First-principles data

Calculations on the gas-phase dissociative electron attachment e⁻ + Si(NCO) → Si + NCO⁻ with ωB97M-V//ωB97X-D3(BJ) (remark: not checked against measurements) yield a thermochemical threshold at 0 K of 1.23 eV.

Calculations on the reaction C6H6* → cyclo[CCHCHCHCHCH]* + H* on Si-terminated tetragonal MoSi2(112) precovered with 16.9 Si per nm² (1.24 nm² cell) with harmonic transition-state theory on optB88-vdW//rev-vdW-DF2 (remark: the same calculation in rev-vdW-DF2 missed its lab check on clean surfaces' barriers; the surface itself rearranges; the layer rearranges into a lower form than its reference; the layer has a lower arrangement that the search missed; counts from the reactant's rearranged layer; the top may be too high, as its layer is in a higher form than the reactant's) yield a log10 of the rate constant of the forward reaction in s⁻¹ at 200 °C of -2.7, a log10 of the rate constant of the forward reaction in s⁻¹ at 300 °C of -0.1, a log10 of the rate constant of the forward reaction in s⁻¹ at 400 °C of 1.7 and a log10 of the reverse reaction rate per site in s⁻¹ at unit coverages and 300 °C of -8.5.

With r²SCAN, we obtain for an O atom (bonded to 1 In, 1 Ga and 1 Zn; 2.95 Å from the defect) at an O vacancy holding one H (charge +1; as H on metal; the missing O was bonded to 3 In; nearest metals In at 2.0 Å, In at 2.1 Å, In at 2.3 Å, Zn at 3.1 Å and In at 3.1 Å) in am-InGaZnO4 (remark: not checked against measurements; a learned potential made the glass; without the cell's charged background, about 0.2 eV higher per unit of positive charge; with the core hole its sign may differ) an initial-state O 1s core-level binding energy shift relative to the O average in the defect-free film of 0.01 eV and an initial-state O 1s core-level shift (CLS) from the same atom's binding energy in the pristine structure of 0.01 eV.

Calculations on interstitial C in α-Al2O3 [R-3c] (net spin 1 μB at charge +1 and 0 μB at charge 0, in a metastable form at charge 0) with r2SCAN + one-dimensional multiphonon theory with HSE06 coupling (remark: one charge is never the lowest (negative U); one vibration describes it poorly; depends on where the coupling is taken; such values missed their lab check badly, and real capture can be far faster) yield a hole capture cross section by direct multiphonon emission at 300 K for the defect in charge state 0 of 1.5e-19 cm².

With rev-vdW-DF2//r2SCAN+rVV10, we obtain for Si(111), with one H on each top Si atom, after adsorbing 3.5 H per nm² (1.15 nm² cell) (remark: a rebuilt layer, which a real surface needn't reach; r2SCAN+rVV10 missed its lab check on level shifts) a ΔE_vac vs. the unmodified surface (referenced to the potential deep in the slab) of 0.12 eV.

Calculations on the reaction Si-C + H2O → Si-OH + H-C of one molecule with one Si-C bond in non-crystalline SiOCN with 11 atom % H (represented by Si40O40N18C10H14) (at one 1.98 Å bond picked for a low transition state and for a low product, with the attacked Si bonded to 2 O, 1 N and 1 C, and the leaving C to 2 H and 2 Si at angles of 97°, 109° and 140° to the bond) with PBE0-D3(BJ) on r2SCAN+rVV10 geometries (remark: barely checked against measurements; the glass is a bond-switching model; probably about 0.2 eV too low, to judge by coupled cluster on molecules) yield a reaction barrier measured from the free molecule and the empty glass of 0.41 eV and an activation barrier ΔE‡ referenced to the molecule's most stable precursor state at the bond of 1.04 eV.

With transition-state theory on r2SCAN+rVV10, we obtain for tricarbonyl(trimethylenemethane)ruthenium adsorbed on a full inhibitor layer of pyridine (bound by pyridine → C5H4N* + H*; 3.8 per nm²), less one molecule per cell, on bare C54-TiSi2(001) (1.57 nm² cell) (remark: not checked against measurements; the slab has a lower form; with estimated vibrations) a k_B T² d ln k_des/dT for molecular desorption at 250 °C of 0.54 eV, a lg(A/s⁻¹) for desorption of the undissociated molecule, T = 250 °C of 17.6, a log10 k_des (k_des in s⁻¹) for desorption of the intact molecule at 150 °C of 11.1 and a log10 k_des (k_des in s⁻¹) for desorption of the intact molecule at 250 °C of 12.3.

Calculations on a free-standing (110) film of 6 cation layers cut from tetragonal (P42/nmc) HfO2 (indexed on a 3.6 × 3.6 × 5.2 Å cell, with 4 H2O taken up on each face per 26 Å² cell) with one-shot HSE06 on r2SCAN+rVV10 orbitals and geometries (remark: the same calculation in r2SCAN+rVV10 missed its lab check) yield a surface energy γ (mean of both faces, relative to the crystal and free H2O at 0 K) of -0.79 J m⁻².